Simulation summary

Q: What does r2SCAN with a full core hole give for an O atom (neighbours Ga at 1.84 Å (which has 4 O), Zn at 2.00 Å (5 O), Zn at 2.05 Å (4 O), Ga at 2.14 Å (5 O)) in a-InGaZnO (In:Ga:Zn = 2:1:3) (defect-free quenched configuration #7, spectral broadening 1 eV, measured ZnO peak used as the energy calibration standard) (remark: such values missed their lab check; a learned potential made the glass)?
A: The O K-edge onset energy (σ = 0.25 Mb) is 531.83 eV, the intensity-weighted mean energy of the O K-edge absorption (528–548 eV) is 538.79 eV, the X-ray absorption peak energy E$_p$ (O K edge, 1st of 2 peaks) is 533.4 eV and the O K-edge photoabsorption peak location (no. 2 of 2) is 538.4 eV.

Q: What does LDA + Kubo-Greenwood on PBEsol geometries give for a random distribution of Nb on the Al sublattice of Al1 Ni1 in Pm$\bar{3}$m (2.8 per 100 lattice sites, i.e. 6% of the Al sublattice, ferromagnetic initialization, static lattice, directionally averaged, two-current model) (remark: spin mixing could raise it)?
A: The residual (zero-temperature) resistivity is 38.9 μΩ-cm and the specific residual resistivity of the defects ρ$_0$/c is 14 μΩ cm per % of sites.

Task: estimate the r2SCAN+rVV10 result for the reaction O-Ru(C5H5)* + O3 → O-Ru(C5H5O3)* (oxidant's insertion; following O-H* + RuCp2 → O-Ru(C5H5)* + CpH; the grafted Ru is bonded to one O and one OH of the surface) on α-cristobalite SiO$_2$(101) surface with a single-silanol density of 4.9 nm⁻² (cell cross-section 1.63 nm² parallel to the surface) (remark: its electronic state is in doubt).
Answer: zero-point correction to E$_{TS}$, with the separated reactants as the zero of energy 0.04 eV

Q: What does HSE06 on r2SCAN geometries give for an In atom (with a share of the trapped electrons; neighbours O at 2.03, 2.15 and 2.17 Å; nearest metal Zn at 2.50 Å; 1.77 Å from the defect) at an O vacancy with one H 3.4 Å away (charge -1; as H on metal; the missing O was bonded to 4 Zn; the metals nearest to the vacant site are In at 1.8 Å, Zn at 1.9 Å, Zn at 1.9 Å, Zn at 2.7 Å and Zn at 3.1 Å) in indium zinc oxide (amorphous, 1 In per 3 Zn) (remark: such values missed their lab check, which had only other elements; a learned potential made the glass; it may ionize in a larger cell; metals trap two of the electrons, and in HSE06 such forms are almost never as stable as charge +1)?
A: The indium-115 quadrupolar coupling C_Q is -393 MHz and the EFG tensor asymmetry is 0.64.

Task: estimate the r2SCAN ΔSCF on r2SCAN+rVV10 geometries result for a surface Hf atom (bonded to 6 O, and to O of the adsorbate; 3.0 Å below the adsorbate-free surface's top heavy atom) beside intact adsorbed SO2 on am-HfO$_2$ with a surface OH concentration of 6.7 per nm² (coverage 0.84 × 10¹⁴ cm⁻²) (remark: its lab check passed, but had no case like this; one small patch, and a learned potential made the glass; its calibration, in a metal, may not carry over; less sure for a transition metal in a compound).
Answer: binding energy E$_b$ of the hafnium 4f7/2 level with respect to the vacuum level of the surface without adsorbates (calibrated to one measured line) 20.92 eV

Task: estimate the r2SCAN+rVV10 result for the reaction In-O + H2 → In-H + H-O of one molecule with one In-O bond in amorphous phase of InGaZnO$_4$ (at one 2.2 Å bond picked for a low transition state, with the attacked In bonded to 5 O, and the leaving O to 2 Zn and 2 In at angles of 103°, 104° and 105° to the bond, with the molecule beside it, before it reacts) (remark: a learned potential made the glass; other bonds change too).
Answer: In–O distance for the scissile bond (attacked to departing atom) 3.77 angstrom, d(In–H) between the attacked atom and the attacking atom from the molecule 2.22 angstrom, distance between the molecule's attacking and transferred hydrogen atoms 0.76 angstrom and O···H distance (leaving atom to transferred atom) 1.94 angstrom

Q: What does B3LYP-D4/C-PCM give for the wet-etch step in which aqueous OH⁻ breaks the Si-O bond of the SiO$_2$ cluster model Si(OSiH$_3$)(OH)$_2$-OSiH$_3$ (4 extra explicit H2O, [etchant] = 1 M, associative pathway) (remark: this method missed its lab check)?
A: The G(top) − G(bottom) at 25 °C for the two points that set the ωB97M-V barrier is 79.9 kJ/mol.

Q: What does rev-vdW-DF2 give for the reaction Ru(C2H5)Cp(CO)2* → Ru(C2H5)(CO)2* + (Cp)* on Ru(0001) precovered with 5.0 O per nm² (1.59 nm² of surface per periodic cell) (remark: this method missed its lab check on clean surfaces' barriers; the barrier may be too high, as the path starts above the reactants' lowest state; DFT didn't follow the whole path; the clean surface's value is doubtful)?
A: The ΔE$_a$,app (covered − clean), with gas-phase reference states is 1.06 eV.

Task: estimate the r²SCAN result for an In atom (with a share of the trapped electrons; neighbours O at 2.14, 2.27, 2.34 and 2.42 Å; nearest metal Zn at 2.84 Å; 1.57 Å from the defect) at an O vacancy with one H 2.5 Å away (charge -1; as H on metal; the missing O was bonded to 2 In and 2 Zn; the metals nearest to the vacant site are In at 1.6 Å, In at 1.9 Å, In at 2.5 Å, Zn at 2.5 Å and Zn at 2.8 Å) in amorphous In-Ga-Zn oxide (In:Ga:Zn = 5:1:6) (remark: not checked against measurements; a learned potential made the glass; it may ionize in a larger cell; metals trap two of the electrons, and in HSE06 such forms are almost never as stable as charge +1; includes a lasting rearrangement of the glass; without the cell's charged background, about 0.2 eV higher per unit of positive charge; with the core hole its sign may differ).
Answer: initial-state chemical shift of the In 1s binding energy from its mean in the defect-free film 0.63 eV and initial-state indium 1s core-electron binding energy minus that of the same atom without the defect 0.46 eV

Task: estimate the transition-state theory on r2SCAN+rVV10 result for the reaction O-Al(iBu)2* + H2O → O-Al(iBu)(OH)* + isobutane (co-reactant's ligand exchange; following O-H* + Al(iBu)3 → O-Al(iBu)2* + isobutane; the grafted Al is bonded to one O and one OH of the surface) on hydroxylated α-Al2O3(0001), with 15.3 bridging OH per nm² (1.37 nm² cell) (remark: this method missed its lab check on barriers).
Answer: common logarithm of the rate coefficient in s⁻¹ for reaction from the adsorbed state at T = 300 °C 5.9 and common logarithm of the rate coefficient in s⁻¹ for reaction from the adsorbed state at T = 400 °C 6.8

Task: estimate the r²SCAN result for vacancy-mediated gallium diffusion on the gold sublattice in Au in Fm$\bar{3}$m (path: the lowest for long-range travel).
Answer: migration barrier E$_m$ 0.31 eV

Task: estimate the PBEsol on r2SCAN+rVV10 geometries result for a wurtzite ZnO(0001) film sandwiched between two Mo(110) electrodes under short-circuit boundary conditions (d = 8 cation planes, bcc Mo strained onto the film lattice, single-domain state) (remark: not checked against measurements; an interface reacted; carriers spilled into the film in r2SCAN+rVV10, so barriers and fields reflect a pinned band edge, not the interface).
Answer: out-of-plane internal field E$_{int}$ in the film (positive if parallel to the polarization) 0.2 MV/cm

Task: estimate the r²SCAN result for a complex of a substitutional scandium impurity at the silicon site and a substitutional scandium impurity at the silicon site in 4H-SiC (Si_k–Si_k site pair, M(q = -1) = 1 μ_B, M(q = -2) = 0 μ_B) (remark: the pair isn't bound at some charges).
Answer: configuration coordinate displacement ΔQ for the -1/-2 transition 0.75 amu^½ Å and ΔR$_{max}$ between charge states -1 and -2 0.07 angstrom

Q: What does r²SCAN give for Be migration by the vacancy mechanism in NbAl3 in I4/mmm (on Al's site, paired with a vacancy of Al) (remark: not checked against measurements)?
A: The impurity–vacancy binding energy (positive if attractive) is -0.09 eV.

Task: estimate the PBEsol on rescaled r2SCAN geometries result for bromine in an interstitial position in Al3 Ni2 in P$\bar{3}$m1 (kick-out configuration with Br on the Ni site, in equilibrium with 1 bar HBr and 1 bar H$_2$, provided no compound precipitates) (remark: not checked against measurements; the lowest interstitial has a host atom off its site, which may take a high barrier to reach).
Answer: log₁₀ c$_{eq}$ (dissolved Br atoms per host atom, T = 100 °C) -50.7, log₁₀ c$_{eq}$ (dissolved Br atoms per host atom, T = 400 °C) -30.1 and log₁₀ c$_{eq}$ (dissolved Br atoms per host atom, T = 800 °C) -20.5

Q: What does rev-vdW-DF2//r2SCAN+rVV10 give for the etch step *Ta + *OH + HI(g) → *Ta-I + H2O(g) (HI turning OH into H2O) on amorphous Ta2O5 with 4.7 OH per nm² (at a site with one Ta that starts bonded to O at 1.86, O at 1.90, O at 1.93, O at 1.97, O at 2.16 and O at 2.17 Å, 1.27 nm² cell) (remark: not checked against measurements; a better way to the gas may need less; one patch of a glass that a learned potential made; the surface is metastable, as it has a lower form)?
A: The E$_{des}$ of the gaseous product is 0.21 eV.

Task: estimate the HSE06 on r2SCAN+rVV10 geometries result for nitrogen-doped polar orthorhombic HfO$_2$ (space group Pca2_1), N on 3.12% of anion sites, compensating V_O on 1.56% of O sites ((111) film, biaxial strain of -2%, Hf$_{32}$O$_{61}$N$_2$ cell, uniform switching in which the structure passes through the tetragonal phase) (remark: the tetragonal structure is distorted).
Answer: computed band gap E$_g$ (at the transition state) 5.10 eV

Q: What does BEEF-vdW on rescaled rev-vdW-DF2 geometries give for S(ads) on the W (110) facet (1.8 S/nm², most stable site) (remark: the same calculation in rev-vdW-DF2 missed its lab check on pure metals)?
A: The adsorption energy E$_{ad}$ of sulfur with μ_S = E(H$_2$S) − E(H$_2$) (gas-phase molecules, E$_{ad}$ < 0 exothermic) is -3.00 eV.

Task: estimate the r²SCAN result for an added Ru atom in a-HfSiO$_4$ (charge state 0, averaged over cells) (remark: a learned potential made the glass; a saddle is unconfirmed).
Answer: Q$_{Bader}$(Ru) at the saddle point of the migration path 0.36 e and net spin moment at the migration saddle point 1.3 Bohr magnetons

Task: estimate the r²SCAN result for Si$_3$Ge in the P-4m2 structure with 1.04% substitution of Si by N (3.8×10²⁰ cm⁻³) (ordered alloy, periodic array of neutral dopants, site beside 4 Si, at the undoped r2SCAN lattice, site symmetry m) (remark: not checked against measurements; another form is close in energy, and other methods may prefer it).
Answer: average distance from N to its nearest neighbors 2.180 angstrom, minimum nearest-neighbour distance of N 1.845 angstrom, longest N nearest-neighbor bond length 3.172 angstrom, shift of N away from its nominal lattice site 0.60 angstrom, magnetic moment per dopant atom 1 Bohr magnetons and average distance from the original host atom to its nearest neighbors before substitution 2.362 angstrom

Q: What does r2SCAN with semicore states give for an In atom (bonded to 6 O at 2.09 to 2.41 Å) in indium zinc oxide (amorphous, 1 In per 2 Zn) (sample 4, generated by quenching, no defect introduced) (remark: such values missed their lab check, which had only other elements; a learned potential made the glass)?
A: The indium-115 quadrupolar coupling C_Q is 352 MHz.

Task: estimate the RPBE//rev-vdW-DF2 result for SiH2Cl adsorbed on Si-terminated IrSi(011) (axes b < a < c) precovered with 2.5 CH2CHCH2 per nm² (1.57 nm² cell) (remark: the same calculation in rev-vdW-DF2 missed its lab check on clean surfaces).
Answer: formation energy (gas-phase references: SiH$_4$, HCl, H$_2$) -1.39 eV and ΔE$_{ads}$ relative to the clean surface (positive = weaker adsorption) 0.26 eV

Task: estimate the r2SCAN ΔSCF on r2SCAN+rVV10 geometries result for a Cl atom (bonded to Si, and to Ti of the surface; accepting an H bond from O; one of 2 alike) of intact adsorbed Si(nPr)Cl3 on hydroxylated anatase TiO$_2$(001) surface (4.7 terminal OH/nm²) (coverage 0.78 × 10¹⁴ cm⁻²) (remark: its lab check passed, but had no case like this; the real surface's full reconstruction is left out).
Answer: binding energy E$_b$ of the chlorine 2p3/2 level with respect to the vacuum level of the surface without adsorbates (calibrated to one measured line) 204.44 eV

Task: estimate the PBEsol result for the W solute atom at the (111) surface of Rh in Fm$\bar{3}$m (W substituting for a mid-terrace surface Rh atom on unreconstructed vicinal (332), close-packed B-type steps (triangular microfacet), terrace width 12.3 Å, one W per 8.0 Å of step) (remark: converged only to about 0.04 eV).
Answer: work-function shift Δφ with respect to the clean surface 0.09 eV